DFT results

In(NMe2)3 adsorbed on amorphous InGaZnO4 with 6.9 OH per nm², molecular adsorption, coverage 0.86 nm⁻² by HSE06-D3//r2SCAN+rVV10 (remark: not checked against measurements; one small patch, and a learned potential made the glass; counts from the monomer, though the vapour can be largely dimers; the surface is metastable, as it has a lower form) -> adsorption energy, defined as E(adsorbate/surface) − E(surface) − E(free adsorbate) -3.16 eV
atomic H adsorbed on fluorinated MgO(111), with 13.1 bridging F per nm², 1.09/nm² coverage by rev-vdW-DF2//r2SCAN+rVV10 (remark: not checked against measurements) -> adsorption energy, defined as E(adsorbate/surface) − E(surface) − E(free adsorbate) -0.05 eV, adsorption energy referenced to half a gas-phase H2 molecule 2.38 eV
AlH2(acac) adsorbed on Ru(0001), acac: acetylacetonate by r2SCAN+rVV10//rev-vdW-DF2 (remark: the same calculation in rev-vdW-DF2 missed its lab check) -> energy of adsorption (negative = exothermic) -4.03 eV, formation energy w.r.t. Al(s) + CH4(g) + H2O(g) + H2(g) 0.90 eV
Ga(NMe2)3 adsorbed on hydroxylated β-Ga2O3(010), with 5.8 terminal OH and 5.8 bridging OH per nm², molecular adsorption, coverage 0.73 nm⁻² by r2SCAN+rVV10 (remark: not checked against measurements; counts from the monomer, though the vapour can be largely dimers; at best metastable, as a reacted form is lower in r2SCAN+rVV10) -> adsorption energy, defined as E(adsorbate/surface) − E(surface) − E(free adsorbate) -1.96 eV
clean p(2×2) Si(100) with tilted (buckled) surface dimers and adsorbed SiH3Cl, molecular adsorption, coverage 0.85 nm⁻² by rev-vdW-DF2//r2SCAN+rVV10 (remark: the same calculation in r2SCAN+rVV10 missed its lab check; at best metastable, as a reacted form is lower in r2SCAN+rVV10) -> adsorption energy, defined as E(adsorbate/surface) − E(surface) − E(free adsorbate) -0.47 eV
Al(CH3CH(CH2)CH3)2(N(CH3)2) adsorbed on Al/Sc-terminated Al3Sc(111) by rev-vdW-DF2 (remark: this method missed its lab check) -> energy of adsorption (negative = exothermic) -2.01 eV, formation energy w.r.t. Al(s) + CH4(g) + NH3(g) + H2(g) 4.72 eV
HCl/α-Al2O3(1-102) (clean surface), molecular adsorption, coverage 0.82 nm⁻² by rev-vdW-DF2//r2SCAN+rVV10 (remark: not checked against measurements; at best metastable, as a reacted form is lower in r2SCAN+rVV10) -> adsorption energy, defined as E(adsorbate/surface) − E(surface) − E(free adsorbate) -0.48 eV
adsorbed TaCl5 on bare Ir(111), molecular adsorption, coverage 0.98 nm⁻² by r2SCAN+rVV10 (remark: this method missed its lab check) -> adsorption energy, defined as E(adsorbate/surface) − E(surface) − E(free adsorbate) -2.84 eV
MoCl5 on AlN(0001) with 75% of top Al sites capped by NH2 and 25% by NH3, molecular adsorption, coverage 1.00 nm⁻² by RPBE-D3//r2SCAN+rVV10 (remark: not checked against measurements; the gap nearly closes, so it's sensitive to the cell and method; the slab has an unscreened polarization field; at best metastable, as a reacted form is lower in r2SCAN+rVV10) -> adsorption energy, defined as E(adsorbate/surface) − E(surface) − E(free adsorbate) -0.75 eV
SiH3(NiPr2)/Ge(100)-(2×1)-Cl (one Cl bonded to each dimer atom), molecular adsorption, coverage 0.78 nm⁻² by rev-vdW-DF2//r2SCAN+rVV10 (remark: not checked against measurements; at best metastable, as a reacted form is lower in r2SCAN+rVV10) -> adsorption energy, defined as E(adsorbate/surface) − E(surface) − E(free adsorbate) -0.40 eV
NMe3 adsorbed on α-cristobalite SiO2(101) with 2.4 OSiMe3 and 2.4 OH per nm², molecular adsorption, coverage 0.61 nm⁻² by HSE06-D3//r2SCAN+rVV10 (remark: not checked against measurements; distant slab atoms move, so it may depend on the cell's size; one of several forms of this termination) -> adsorption energy, defined as E(adsorbate/surface) − E(surface) − E(free adsorbate) -0.61 eV
GeH4 adsorbed at the a-Si3N4 surface with 4.3 nm⁻² NH2 and 4.3 nm⁻² NH, molecular adsorption, coverage 0.86 nm⁻² by HSE06-D3//r2SCAN+rVV10 (remark: not checked against measurements; one small patch, and a learned potential made the glass; the surface is metastable, as it has a lower form) -> adsorption energy, defined as E(adsorbate/surface) − E(surface) − E(free adsorbate) -0.45 eV
CoF2 adsorbed on Co/Si-terminated CoSi(100) by r2SCAN+rVV10//rev-vdW-DF2 (remark: the same calculation in rev-vdW-DF2 missed its lab check; the energy of spin polarization is rev-vdW-DF2's; some starts fell apart, so it may be short-lived; the slab's lower magnetic state isn't used) -> energy of adsorption (negative = exothermic) -2.62 eV
NH3* on NiSi(010) (Ni/Si termination, cell with b < a < c) by RPBE//rev-vdW-DF2 (remark: the same calculation in rev-vdW-DF2 missed its lab check) -> energy of adsorption (negative = exothermic) -0.60 eV
MoO2Cl2 adsorbed on the clean NiAl(110) surface, molecular adsorption, coverage 1.08 nm⁻² by rev-vdW-DF2 (remark: the same calculation in r2SCAN+rVV10 missed its lab check) -> adsorption energy, defined as E(adsorbate/surface) − E(surface) − E(free adsorbate) -2.44 eV
CF2 adsorbed on Si0.5Ge0.5(100), with OH on each dimer's Si and H on its Ge, on alternate sides of the row, coverage 0.82 per nm², intact by r2SCAN+rVV10 (remark: not checked against measurements; one random arrangement of the alloy; at best metastable, as a reacted form is lower in r2SCAN+rVV10) -> adsorption energy, defined as E(adsorbate/surface) − E(surface) − E(free adsorbate) -0.56 eV